Q: What does r2SCAN give for the Σ33 (554)[1-10] symmetric tilt grain boundary in bcc Mo?
A: The smallest distance between two Mo atoms is 2.39 angstrom.

Task: estimate the r2SCAN+rVV10 result for the reaction Hf(NEtMe)4 → Hf(NEtMe)3* + NEtMe* (dissociative adsorption) on adsorbate-free TiN(100) (1.16 nm² surface cell) (remark: crowded by its periodic images).
Answer: zero-point vibrational energy (ZPVE) correction to the TS energy, relative to the separated reactants -0.02 eV

Task: estimate the HSE06 on r2SCAN geometries result for a Zn atom (bonded to 4 O; 3.71 Å from the defect) at interstitial H (charge -1; as a hydroxyl; nearest metals Zn at 2.1 Å, Ga at 2.4 Å, In at 2.5 Å, Zn at 2.6 Å and Zn at 2.7 Å) in InGaZnO₄ with an amorphous structure (remark: such values missed their lab check; a learned potential made the glass; metals trap two of the electrons, and in HSE06 such forms are almost never as stable as charge +1; includes a lasting rearrangement of the glass).
Answer: QCC C_Q for Zn-67 33.1 MHz

Task: estimate the optB88-vdW//r2SCAN+rVV10 result for the reaction O-H* + Ru(EtCp)2 → O-Ru(EtCp)* + EtCpH (Ru(EtCp)2 = bis(ethylcyclopentadienyl)ruthenium) at a full inhibitor layer of (dimethylamino)trimethylsilane (bound by SiMe3(NMe2) + H* → SiC3H9* + C2H7N; 2.5 per nm²), less one molecule per cell, on SiO₂(101) (α-cristobalite, 4.9 single SiOH/nm²) (1.63 nm² supercell) (remark: not checked against measurements; from a constrained structure, not a true saddle).
Answer: energy of the transition state with respect to the separated reactants 1.20 eV and activation barrier relative to the adsorbed state 2.31 eV

Task: estimate the scalar-relativistic ωB97M-V result for an isolated system of one neutral sodium atom and one neutral vanadium atom (collision: head-on, energy: CM frame, electronic state: lowest found) (remark: not checked against measurements).
Answer: internuclear separation at closest approach for E = 1000 eV 0.4111 angstrom and internuclear separation at closest approach for E = 3000 eV 0.2577 angstrom

Task: estimate the HSE06 result for Si on Hf's site in HfO2 in Pca21 (charge +1, spin 1/2, about C1 symmetry, nucleus: O with 1 Si at 1.78 Å and 2 Hf at 2.48 to 2.72 Å, with the most spin) (remark: the electron may be partly the host's own).
Answer: principal component of A(¹⁷O) with the smallest absolute value 62.3 MHz, intermediate-magnitude principal value of the ¹⁷O hyperfine tensor 62.8 MHz, largest-magnitude principal value of the ¹⁷O hyperfine tensor -278 MHz and core-polarisation term of the isotropic ¹⁷O HFCC 97.4 MHz

Task: estimate the r2SCAN+rVV10 result for the reaction Y* + Ga(CH3)3(g) → [1 Ga in Y's place]* + Y(CH3)3(g) at a top Y atom (originally bonded to 5 O) on bare bixbyite Y₂O₃(111) surface (1.94 nm² surface cell) (remark: not checked against measurements).
Answer: reaction energy for the conversion step 5.67 eV

Q: What does r2SCAN+rVV10 with PBEsol's Born charges and ε∞ give for rutile TiO2 with 2 Al for Ti and 1 O vacancy in 16 formula units (lowest arrangement found, (101) film clamped to the lattice of IrO2, space group Cm, the ideal rutile cell's axes, single domain at 0 K and fixed strain) (remark: this method missed its lab check; the rutile cell can't hold a distortion that may lower it; a very soft mode makes the permittivity uncertain normal to the film; functionals give different space groups; for one orientation of the dopants; the cell is polar, so this may be a frozen ferroelectric's response; undoped rutile TiO2 comes out much too soft)?
A: The lowest principal static k-value is 60.5, the second-largest principal static dielectric constant is 108 and the largest principal static dielectric constant is 580.

Q: What does r2SCAN+rVV10 give for the band of the rock of CH3 bonded to Si (the highest in wavenumber of 3 such; 3 modes per cell) at the reacting site after the step O-H* + SiMe3(NMe2) → O-SiMe3* + HNMe2 on hydroxylated monoclinic ZrO2(-111), with 4.5 bridging OH per nm² (1.3 nm² cell) (remark: such values missed their lab check in r2SCAN+rVV10; the product may have lower forms)?
A: The intensity-weighted band center in the harmonic approximation is 855 cm^-1 and the harmonic frequency ω of the deuterated analog (D for H) is 736 cm^-1.

Task: estimate the CCSD(T)//ωB97X-D3(BJ) result for the gas-phase dissociative electron attachment e⁻ + TiF2(NH2) → TiF(NH2)⁻ + F (remark: not checked against measurements; spin-contaminated).
Answer: 0 K thermochemical limit for the reaction 5.85 eV

Q: What does r2SCAN+rVV10//rev-vdW-DF2 give for Si₂H₆ adsorbed on the Si-terminated C54-TiSi₂(111) surface precovered with 8.8 Si atoms/nm² (surface cell area 1.36 nm²) (remark: the same calculation in rev-vdW-DF2 missed its lab check on clean surfaces)?
A: The adsorbate binding energy (negative = attractive) is -0.34 eV.

Q: What does PBEsol give for polar Pca2₁ ZrO₂ containing Gd on 6.25% of cation sites together with compensating O-site vacancies on 1.56% of O sites ((111) layer biaxially strained by +1%, one Zr₃₀Gd₂O₆₃ quasirandom cell, no configurational averaging) (remark: not checked against measurements)?
A: The εr^S (static, mean) is 29.4, the static dielectric constant normal to the film at fixed strain is 28.3, the average ion-clamped dielectric constant ε∞ is 5.42, the ε11^S (static, a = long axis) is 23.3, the low-frequency dielectric constant along [010], clamped cell is 30.4 and the polar-axis (c) static dielectric constant, strain-clamped is 34.5.

Q: What does HSE06 (relaxed in HSE06) give for the F_O defect in a-In-Ga-O (In/Ga = 1/1) (averaged across sites) (remark: a learned potential made the glass; not checked against measurements; the sites that gave a value needn't be typical)?
A: The V_O filling energy per ½F₂ (charge 0 vacant, +1 occupied, εF at the CBM, negative if energy is released) is -4.22 eV and the V_O filling energy per ½F₂ (charge +2 vacant, +1 occupied, εF at the CBM, negative if energy is released) is -4.44 eV.

Q: What does r2SCAN give for an O atom (bonded to 2 In, 1 Ga and 1 Zn; 2.89 Å from the defect) at interstitial H (charge -1; as H on metal; nearest metals Ga at 1.8 Å, In at 2.0 Å, Zn at 2.5 Å, In at 3.1 Å and Ga at 3.2 Å) in amorphous mixed oxide of indium, gallium and zinc in the atomic proportions 2:1:1 (remark: such values missed their lab check; a learned potential made the glass; usually not the lowest form at this charge)?
A: The ¹⁷O quadrupole coupling constant (C_Q) is -2.94 MHz and the asymmetry parameter η of the electric field gradient tensor is 0.31.

Task: estimate the r2SCAN ΔSCF on r2SCAN+rVV10 geometries result for a Cl atom (bonded to Si of the surface) of reacted HfCl4 (split into Cl3FHf (with F from the slab, on F) and Cl (on Si)) on Si(100)-(2×1):F with F–Si–Si–F dimers (adsorption density 0.85 nm⁻²) (remark: not checked against measurements; other products may be lower).
Answer: Cl 2p3/2 core-level shift (CLS) from the line of Cl bound to Hf in gas-phase HfCl₄ -1.08 eV, Cl 2p3/2 initial-state shift vs. Hf-bound Cl in HfCl₄(g) 0.69 eV and screening term in ΔEB(Cl 2p3/2) relative to Hf-bound Cl in HfCl₄(g) -1.77 eV

Q: What does HISS give for a Si dangling bond (backed by two C and one N) near the interface of nitrided SiO2 on 4H-SiC(11-20) (0.6 Å into the 4H-SiC from interface 1, total charge 0, reaction: Si• + HF → Si-F + H) (remark: one path at one site in one model; not checked against measurements)?
A: The forward activation energy is 0.93 eV.

Q: What does r2SCAN+rVV10 give for wurtzite AlN alloyed with In and Y at 8.33% and 8.33% of the cation sites, respectively (0 GPa, Al₄₀In₄Y₄N₄₈ quasirandom supercell, single configuration)?
A: The mean BEC of N perpendicular to c is -2.63 e and the mean c-axis Born effective charge of N is -2.77 e.

Q: What does r2SCAN-D4//ωB97X-D3(BJ) give for the dipolar dissociation (DD) channel e⁻ + CO(OH)₂ → [HOCO₂]⁻ + H⁺ + e⁻ (gas phase) (parent molecule: carbonic acid) (remark: not checked against measurements)?
A: The 0 K thermochemical limit for the reaction is 14.59 eV.

Task: estimate the r2SCAN result for oxygen interstitial defect in a-In-Zn-O, In/Zn = 5/1 (at a site where it rests at charge 0 as a peroxide ion, with O bonded to In at 2.31 Å, In at 2.36 Å, In at 2.42 Å, and O bonded to Zn at 2.06 Å, In at 2.20 Å, In at 2.39 Å) (remark: a learned potential made the glass; not checked against measurements, and a related check on crystals missed; a single hole may be bound too weakly; one site in one model; a lower form of another sort isn't counted).
Answer: charge-state transition level (−/0) under the CBM -0.15 eV, charge-state transition level (2−/−) under the CBM 0.55 eV, charge-state transition level (−/0) referenced to the VBM 1.18 eV and charge-state transition level (2−/−) referenced to the VBM 0.48 eV

Task: estimate the ωB97M-V//ωB97X-D3(BJ) result for the gas-phase reaction Ge(SiH₃)⁺ → Ge + SiH₃⁺ (remark: not checked against measurements; an atom's spin-orbit lowering may be too small).
Answer: ΔE of dissociation at 0 K 2.89 eV

Q: What does r2SCAN+rVV10 give for fluorinated α-Al₂O₃(0001), with 15.3 bridging F per nm², after replacing 1.5 O per nm² by 2 F each (1.37 nm² surface cell) (remark: a rebuilt layer, which a real surface needn't reach; from a provisional projection)?
A: The average per-bond F–Al ICOHP of introduced fluorine (coordinated by 3 Al, at least one exceeding its height by more than 0.6 Å) is -3.72 eV and the average order of the F–Al bonds as given by ICOBI for introduced fluorine (coordinated by 3 Al, at least one exceeding its height by more than 0.6 Å) is 0.26.

Q: What does r2SCAN + Landauer transport give for Si impurity at the hcp Ru (101̄3)[12̄10] symmetric tilt GB (taking the place of ruthenium atoms, 2.25 solute atoms per square nanometre) (remark: this method missed its lab check on pure metals' clean boundaries; may not be converged)?
A: The solute-induced increase in specific grain boundary resistance is 0.149 fΩ m², the RA product is 0.467 fΩ m², the mean electron reflectance is 45.1 % and the conductance per area from the Landauer formula is 0.9649 ×10¹⁵ S/m².

Task: estimate the r2SCAN on HSE06 geometries result for interstitial H in hexagonal La2O3 in P-3m1 (charge 0, spin 1/2, about D3d symmetry, nucleus: O with 6 La at 2.72 to 2.74 Å and 1 H at 3.05 Å, 3.05 Å from the atom with the most spin, mean of 2 alike) (remark: this charge is never the stable one).
Answer: electric quadrupole interaction constant eQV_zz/h of O-17 0.45 MHz and spin density integrated over the atom's Voronoi cell 0.009 electrons

Task: estimate the PBEsol on rescaled r2SCAN geometries result for a free-standing 0.63 nm thick (110) film of RuAl in Pm-3m (3 atomic layers, 300 K, current along [1-10]) (remark: not checked against measurements).
Answer: ballistic conductance per width G/W at -0.2 eV relative to the Fermi level 7.64 G₀/nm, ballistic conductance per width G/W at -0.1 eV relative to the Fermi level 7.34 G₀/nm, ballistic conductance per width G/W at +0.1 eV relative to the Fermi level 7.30 G₀/nm and ballistic conductance per width G/W at +0.2 eV relative to the Fermi level 7.09 G₀/nm

Q: What does transition-state theory on r2SCAN+rVV10 give for tetrakis(tert-butoxo)hafnium adsorbed on non-crystalline TiO₂ with 4.1 surface OH groups per square nanometer (surface cell area 1.46 nm², p = 10 Pa) (remark: not checked against measurements; crowded by its periodic images; one patch of a glass that a learned potential made)?
A: The lg θeq for molecular adsorption at 250 °C, with no reactions considered is 0.0.

Task: estimate the r2SCAN result for Ce-doped t-ZrO₂ (P42/nmc, 6.25% Ce on cation sites) (film constrained in plane to the (001) net of the polar phase, biaxially strained by 0%, own lowest-energy orientation, alloy modeled by one Zr₃₀Ce₂O₆₄ SQS) (remark: the same calculation in r2SCAN+rVV10 missed its lab check).
Answer: εr^S (static, mean) 59.5, zero-frequency out-of-plane permittivity, strain-clamped, with in-plane fourfold axis 79.9, minimum principal value of the static relative permittivity tensor at fixed strain 18.9, intermediate principal value of the clamped static dielectric tensor 79.4 and largest principal static relative permittivity ε^S 80.0

Q: What does r2SCAN+rVV10 give for one H2O molecule in borophosphosilicate glass with three B and two P to 14 Si (modelled as Si28B6P4O75) (at one cell's bottleneck, in a ring of 7 Si, 1 B, 3 P and 11 O atoms, centred 2.12 Å from the nearest atom of the undisturbed glass, closest contact H to O 1.80 Å, at the transition state) (remark: the glass is a bond-switching model)?
A: The harmonic vibrational frequency of the guest's 7th highest mode with the glass atoms frozen is 260 cm^-1 and the harmonic vibrational frequency of the guest's 8th highest mode with the glass atoms frozen is 220 cm^-1.

Q: What does optB88-vdW//rev-vdW-DF2 give for the dissociation of adsorbed (CH₃)₃CNH₂ into adsorbed CH₃C(CH₂)(CH₃)NH₂ and H on F-precovered Ir(111) (11.6 F atoms per nm²) (surface cell area 1.03 nm²) (remark: the same calculation in rev-vdW-DF2 missed its lab check on clean surfaces' barriers; any barrier to entering the layer is left out)?
A: The transition-state energy referenced to the vapor-phase reactant is -2.99 eV.

Task: estimate the r2SCAN+rVV10 result for vacancy-compensated Ba-doped ZrO₂ in the antipolar Pbca structure, 3.12% Ba on cation sites, 1.56% V_O on O sites (film constrained in plane to the (111) net of the polar phase, biaxially strained by 0%, own lowest-energy orientation, alloy modeled by one Zr₃₁BaO₆₃ SQS) (remark: not checked against measurements).
Answer: short lattice constant of the pseudocubic cell 5.050 angstrom, intermediate axis length of the pseudocubic unit cell 5.119 angstrom and longest pseudocubic lattice constant 5.287 angstrom

Q: What does ωB97M-V//ωB97X-D3(BJ) give for the gas-phase dissociation Ga(SMe)3⁺ → Ga(SMe)2⁺ + SMe (remark: not checked against measurements)?
A: The ΔE of dissociation at 0 K is 1.41 eV.

Task: estimate the CCSD(T)//ωB97X-D3(BJ) result for the PF₂ + Cl⁺ + 2e⁻ channel in the electron ionization of gas-phase PF₂Cl (remark: not checked against measurements).
Answer: 0 K thermochemical limit for the reaction 16.56 eV

Q: What does RPBE on rescaled rev-vdW-DF2 geometries give for Al-terminated γ-TiAl(110) with one Ti atom replaced by Zn at a depth of 4.2 Å (Miller indices in the 4-atom cell setting) (remark: the same calculation in rev-vdW-DF2 missed its lab check on pure metals)?
A: The energy to replace one titanium atom with zinc using the elemental solids as reservoirs is 0.37 eV.